[HSE06 ΔSCF on r2SCAN+rVV10 geometries] (-111)-oriented monoclinic HfO₂ after surface hydroxylation (2.3 × 10¹⁴ terminal and 2.3 × 10¹⁴ bridging OH groups/cm²), F atom (bonded to C; one of 5 alike) of intact adsorbed hexafluoroacetylacetone (enol), at a coverage of 0.76/nm² (remark: not checked against measurements; at best metastable, as a reacted form is lower; a bond of the surface opens): F 1s chemical shift relative to F bonded to C in gas-phase Hhfac, mean over 5 alike atoms = -0.96 eV